rev-vdW-DF2 predicts that CuSb2Se6 (C2/m) has a volume of 25.1 Å³ per atom.
DFT-HSE06 gives tetragonal TaCo$_{2}$Al$_{5}$ (I4/mmm) (at a pressure of 3 GPa) a volume of 13.2 Å³ per atom.